When a surface Hf atom (bonded to 6 O; 0.7 Å below the adsorbate-free surface's top heavy atom) beside intact adsorbed Mo(CO)6 on clean (001)-oriented monoclinic HfO2 surface (surface coverage 0.95 nm⁻²) is calculated with r2SCAN ΔSCF on r2SCAN+rVV10 geometries (remark: its lab check passed, but had no case like this; the surface is metastable, as it has a lower form; its calibration, in a metal, may not carry over; a bond of the surface opens; less sure for a transition metal in a compound), the E_B(Hf 4f7/2) (adsorbate-free surface E_vac = 0, calibrated to one experimental line) is 21.64 eV.